{"compound": "gaseous ZnEtF", "system": "name: ethylfluorozinc", "method": "ωB97M-V//ωB97X-D3(BJ)", "energy of the optimised cation relative to the vertically ionised molecule [eV]": -0.63}
{"compound": "gaseous W(C6H6)(CO)3", "system": "name: (benzene)tricarbonyltungsten", "method": "ωB97M-V//ωB97X-D3(BJ)", "energy of the optimised cation relative to the vertically ionised molecule [eV]": -0.24}
{"compound": "gaseous Fe(PF3)2", "system": "name: bis(trifluorophosphine)iron", "method": "ωB97M-V//ωB97X-D3(BJ)", "energy of the optimised cation relative to the vertically ionised molecule [eV]": -1.27, "anion energy change on optimisation from the neutral molecule's geometry [eV]": -0.23}
{"compound": "gaseous Li(OH)", "system": "name: hydroxolithium", "method": "ωB97M-V//ωB97X-D3(BJ)", "energy of the optimised cation relative to the vertically ionised molecule [eV]": -0.38}
{"compound": "gaseous Hf(NEt2)4", "system": "name: tetrakis(diethylamido)hafnium", "method": "ωB97M-V//ωB97X-D3(BJ)", "energy of the optimised cation relative to the vertically ionised molecule [eV]": -0.51}
{"compound": "gaseous OsBr2", "system": "name: osmium dibromide", "method": "ωB97M-V//ωB97X-D3(BJ)", "energy of the optimised cation relative to the vertically ionised molecule [eV]": -0.08, "anion energy change on optimisation from the neutral molecule's geometry [eV]": -0.04}
{"compound": "gaseous ZnEt(SMe)", "system": "name: ethyl(methanethiolato)zinc", "method": "ωB97M-V//ωB97X-D3(BJ)", "energy of the optimised cation relative to the vertically ionised molecule [eV]": -0.16}
{"compound": "gaseous BiCl", "system": "name: bismuth monochloride", "method": "ωB97M-V//ωB97X-D3(BJ)", "energy of the optimised cation relative to the vertically ionised molecule [eV]": -0.08, "anion energy change on optimisation from the neutral molecule's geometry [eV]": -0.11}
{"compound": "gaseous Mo(CNMe)", "system": "name: (methyl isocyanide)molybdenum", "method": "ωB97M-V//ωB97X-D3(BJ)", "remark": "a ground state's spin is unsure", "energy of the optimised cation relative to the vertically ionised molecule [eV]": -1.22}
{"compound": "gaseous Si2H5", "system": "name: disilanyl radical", "method": "ωB97M-V//ωB97X-D3(BJ)", "energy of the optimised cation relative to the vertically ionised molecule [eV]": -0.69, "anion energy change on optimisation from the neutral molecule's geometry [eV]": -0.62}
{"compound": "gaseous ZrPhCl3", "system": "name: trichloro(phenyl)zirconium", "method": "ωB97M-V//ωB97X-D3(BJ)", "energy of the optimised cation relative to the vertically ionised molecule [eV]": -0.50, "anion energy change on optimisation from the neutral molecule's geometry [eV]": -0.36}
{"compound": "gaseous TiH2F2", "system": "name: difluorodihydridotitanium", "method": "ωB97M-V//ωB97X-D3(BJ)", "change in cation energy upon geometry optimization from the neutral structure (cation rearranges) [eV]": -4.07, "anion energy change on optimisation from the neutral molecule's geometry [eV]": -0.38}
{"compound": "gaseous InMe2(AsH3)", "system": "name: (arsine)dimethylindium", "method": "ωB97M-V//ωB97X-D3(BJ)", "energy of the optimised cation relative to the vertically ionised molecule [eV]": -0.97, "anion energy change on optimisation from the neutral molecule's geometry [eV]": -0.54}
{"compound": "gaseous Mo(C6H6)(CO)2", "system": "name: (benzene)dicarbonylmolybdenum", "method": "ωB97M-V//ωB97X-D3(BJ)", "energy of the optimised cation relative to the vertically ionised molecule [eV]": -0.29, "anion energy change on optimisation from the neutral molecule's geometry [eV]": -0.14}
{"compound": "gaseous HOCH2CH2OH", "system": "name: ethylene glycol", "method": "ωB97M-V//ωB97X-D3(BJ)", "energy of the optimised cation relative to the vertically ionised molecule [eV]": -0.96}
{"compound": "gaseous PbOF2", "system": "name: difluorooxolead", "method": "ωB97M-V//ωB97X-D3(BJ)", "energy of the optimised cation relative to the vertically ionised molecule [eV]": -0.30, "anion energy change on optimisation from the neutral molecule's geometry [eV]": -1.59}
{"compound": "gaseous Ni(O2CH)", "system": "name: (formato)nickel", "method": "ωB97M-V//ωB97X-D3(BJ)", "energy of the optimised cation relative to the vertically ionised molecule [eV]": -0.17}
{"compound": "gaseous WH2Cl", "system": "name: chlorodihydridotungsten", "method": "ωB97M-V//ωB97X-D3(BJ)", "energy of the optimised cation relative to the vertically ionised molecule [eV]": -0.19, "anion energy change on optimisation from the neutral molecule's geometry [eV]": -0.44}
{"compound": "gaseous SeF4", "system": "name: selenium tetrafluoride", "method": "ωB97M-V//ωB97X-D3(BJ)", "energy of the optimised cation relative to the vertically ionised molecule [eV]": -0.67, "anion energy change on optimisation from the neutral molecule's geometry [eV]": -1.75}
{"compound": "gaseous Ge(OH)(hfac)", "system": "name: (hexafluoroacetylacetonato)(hydroxo)germanium", "method": "ωB97M-V//ωB97X-D3(BJ)", "energy of the optimised cation relative to the vertically ionised molecule [eV]": -0.81, "anion energy change on optimisation from the neutral molecule's geometry [eV]": -0.67}
{"compound": "gaseous InCl3(NCMe)", "system": "name: (acetonitrile)trichloroindium", "method": "ωB97M-V//ωB97X-D3(BJ)", "energy of the optimised cation relative to the vertically ionised molecule [eV]": -1.03}
{"compound": "gaseous TiCl3(NC4H8)", "system": "name: trichloro(pyrrolidino)titanium", "method": "ωB97M-V//ωB97X-D3(BJ)", "remark": "the ion is at best metastable", "energy of the optimised cation relative to the vertically ionised molecule [eV]": -0.61}
{"compound": "gaseous OsO2Cl2", "system": "name: dichlorodioxoosmium", "method": "ωB97M-V//ωB97X-D3(BJ)", "energy of the optimised cation relative to the vertically ionised molecule [eV]": -0.32, "anion energy change on optimisation from the neutral molecule's geometry [eV]": -0.39}
{"compound": "gaseous GeI2", "system": "name: diiodogermylene", "method": "ωB97M-V//ωB97X-D3(BJ)", "energy of the optimised cation relative to the vertically ionised molecule [eV]": -0.22, "anion energy change on optimisation from the neutral molecule's geometry [eV]": -0.27}